crystal, system, functional, remark, result
amorphous InGaO_x (In/Ga = 3/1), "O atom (bonded to 3 In and 1 Ga at 2.02 to 2.22 Å), quenched sample no. 7, free of defects", HSE06 on r2SCAN geometries, such values missed their lab check; a learned potential made the glass, ¹⁷O NMR quadrupolar coupling parameter C_Q 3.42 MHz
amorphous Ga-Zn oxide (Ga:Zn = 1:2), "O atom (bonded to 2 Ga and 1 Zn at 1.84 to 1.91 Å), defect-free, quenched sample 4", HSE06 on r2SCAN geometries, such values missed their lab check; a learned potential made the glass, ¹⁷O NMR quadrupolar coupling parameter C_Q 3.80 MHz
amorphous InGaZnO_x (In/Ga/Zn molar ratio 2/1/3), "O atom (bonded to 4 Zn; 3.05 Å from the defect) at an O vacancy (charge +2; the missing O was bonded to 1 In, 1 Ga and 2 Zn; nearest metals Zn at 2.2 Å, Ga at 2.3 Å, Zn at 2.4 Å, In at 2.6 Å and Zn at 3.4 Å)", LAK on r2SCAN geometries, such values missed their lab check; a learned potential made the glass, ¹⁷O NMR quadrupolar coupling parameter C_Q -1.77 MHz
amorphous InGaZnO_x (In/Ga/Zn molar ratio 1/2/1), "O atom (bonded to 2 Ga and 1 Zn; 3.56 Å from the defect) at an O vacancy (charge +2; the missing O was bonded to 2 Ga and 1 Zn; nearest metals Ga at 1.9 Å, Zn at 2.3 Å, Ga at 2.6 Å, Zn at 3.2 Å and Zn at 3.2 Å)", HSE06 on r2SCAN geometries, such values missed their lab check; a learned potential made the glass, ¹⁷O NMR quadrupolar coupling parameter C_Q 5.44 MHz
amorphous In-Ga-Zn oxide (In:Ga:Zn = 1:1:2), "O atom (neighbours Ga at 1.82 Å (which has 4 O), Zn at 1.93 Å (4 O), Ga at 1.93 Å (4 O); 2.91 Å from the defect) at an O vacancy (charge 0; the missing O was bonded to 2 In and 1 Ga; nearest metals Ga at 1.5 Å, In at 1.7 Å, In at 2.2 Å, Ga at 3.3 Å and Ga at 3.5 Å)", LAK on r2SCAN geometries, such values missed their lab check; a learned potential made the glass, ¹⁷O NMR quadrupolar coupling parameter C_Q 4.86 MHz; electric-field-gradient (EFG) asymmetry η 0.71
amorphous In-Ga oxide (In:Ga = 1:5), "O atom (bonded to 3 Ga; 3.14 Å from the defect) at interstitial H (charge +1; as a hydroxyl; nearest metals Ga at 2.3 Å, Ga at 2.5 Å, Ga at 2.6 Å, Ga at 2.7 Å and Ga at 2.9 Å)", HSE06 on r2SCAN geometries, such values missed their lab check; a learned potential made the glass, ¹⁷O NMR quadrupolar coupling parameter C_Q 5.06 MHz
amorphous GaZnO_x (Ga/Zn = 2/1), "O atom (bonded to 2 Ga and 1 Zn; to 3 Ga and 1 Zn without the defect; 2.32 Å from the defect) at an O vacancy holding one H (charge -1; as H on metal; the missing O was bonded to 3 Ga; nearest metals Ga at 1.2 Å, Ga at 1.8 Å, Ga at 2.8 Å, Ga at 2.9 Å and Zn at 3.5 Å)", HSE06 on r2SCAN geometries, such values missed their lab check; a learned potential made the glass; metals trap two of the electrons, ¹⁷O NMR quadrupolar coupling parameter C_Q 4.92 MHz
amorphous InGaZnO_x (In/Ga/Zn molar ratio 3/1/1), "O atom (bonded to 3 In and 1 Ga at 1.84 to 2.49 Å), quenched sample no. 5, free of defects", r2SCAN, "such values missed their lab check; a learned potential made the glass; the sign means little, as η is near 1", ¹⁷O NMR quadrupolar coupling parameter C_Q 3.59 MHz; electric-field-gradient (EFG) asymmetry η 0.96